First-principles data

## triclinic ScZn$_2$SbS$_3$O$_3$ (#1)
PBEsol results
remark: doubtful
mean electronic dielectric constant ε$_∞$: 7.644
n$_{avg}$ (long-wavelength limit, mean over directions): 2.765

## triclinic Ta$_3$NbSb$_4$O$_4$ (#1)
MACE-MPA-0 (machine-learned potential) results
frequency of the lowest Γ-point optical mode (negative values denote imaginary frequencies): 48.33 1/cm